DFT results

formula	symmetry	case	functional	remark	result
NbRbSe$_2$	P6$_3$/mmc	-	r²SCAN+rVV10	-	heat of formation -1.16 eV per atom
PtOsRe$_8$	P-3m1	-	r2SCAN meta-GGA	-	computed band-gap energy 0.00 eV
PdRh$_2$Si	Pnma	(110) facet	r2SCAN meta-GGA	perhaps lowered by a distortion	E$_{surf}$ 1.94 J m⁻²
Sc5ZrN4	C2/m	-	linear response in r²SCAN	-	total EPC strength 0.24
2H-MoTe$_2$	P6$_3$/mmc	-	r²SCAN's bands fitted to HSE06's (with spin-orbit coupling)	-	E$_g$ used (HSE06+SOC) 1.16 eV
ZrCs$_3$TeBr$_5$	Cmmm	-	r²SCAN+rVV10	-	heat of formation -1.78 eV per atom
ZnGaAsS	R3m	-	r2SCAN meta-GGA	-	shear modulus G 42 GPa; Young's modulus (Y) 106 GPa
BeFeGe	I4mm	-	HSE06 hybrid DFT	-	computed band-gap energy 1.25 eV